DFT results

Compound & Symmetry & System & Functional & Remark & Result \\
\hline
tetragonal CsK$_{3}$Na$_{4}$Se$_{2}$Te$_{2}$ & I4mm, No. 107 & - & PBEsol+D3(BJ) & doubtful & direction-averaged hole mass m$_{h}$ (harmonic mean) 1.047 m0 \\
orthorhombic Cd$_{2}$Zn$_{5}$HgS$_{2}$Te$_{6}$ & Amm2, No. 38 & - & r2SCAN meta-GGA & doubtful & direction-averaged hole mass m$_{h}$ (harmonic mean) 0.234 m0 \\
monoclinic PdP$_{2}$S$_{6}$ & C2, No. 5 & two-dimensional crystal, 2 layers & r2SCAN meta-GGA & - & direction-averaged hole mass m$_{h}$ (harmonic mean) 0.671 m0 \\
triclinic Al$_{2}$Ga$_{2}$Se$_{4}$TeS & P1, No. 1 & - & GGA-PBEsol & doubtful & direction-averaged hole mass m$_{h}$ (harmonic mean) 1.528 m0 \\
monoclinic Ag$_{3}$CdHg$_{2}$P$_{3}$S$_{12}$ & C2, No. 5 & - & GGA-PBEsol & doubtful & direction-averaged hole mass m$_{h}$ (harmonic mean) 0.708 m0 \\
rhombohedral CsK$_{4}$CuBi$_{2}$ & R$\bar{3}$m, No. 166 & - & GGA-PBEsol & - & direction-averaged hole mass m$_{h}$ (harmonic mean) 0.572 m0; elastic modulus C$_{11}$ 29.65 GPa; elastic modulus C$_{12}$ 10.72 GPa; elastic modulus C$_{13}$ 5.41 GPa; elastic modulus C$_{33}$ 32.99 GPa; elastic modulus C$_{44}$ -0.43 GPa \\
monoclinic MgMn$_{2}$Cl$_{6}$ & C2/m, No. 12 & - & HSE06 hybrid DFT & not the ground state; doubtful & direction-averaged hole mass m$_{h}$ (harmonic mean) 2.410 m0 \\
trigonal SnPbGeBr$_{6}$ & P312, No. 149 & - & GLLB-SC & - & direction-averaged hole mass m$_{h}$ (harmonic mean) 1.005 m0 \\